First-principles data

Compound, Symmetry, Theory, Formation energy [eV per atom]
Cs2Zr3Se6, #8, r2SCAN+rVV10, -1.63